1. monoclinic HfO2 (P21/c), substitutional Si on the Hf site next to substitutional Sr on the Hf site (Si(Hf)–Sr(Hf)): HSE (remark: the host may rearrange around Si_Hf–Sr_Hf(0)) net spin moment (charge 0) 0 μB